Simulation summary

[DFT-PBEsol] thortveitite-type In₂Ge₂O₇, -0.5% uniaxial strain along [001]: calculated smallest direct gap = 1.992 eV [experiment: unstrained In2Ge2O7 (C2/m): band gap = 4.43 eV]
[HSEsol] Sc2InGaO6 (R3): calculated smallest direct gap = 5.461 eV